DFT results

[optB88-vdW] InGaAl4P2As4 [C2/m] (remark: doubtful: it includes the strain energy of another functional's geometry): ΔH_mix relative to GaAl2PAs2 (Immm) and InAl2PAs2 (Immm) = 0.369 meV per atom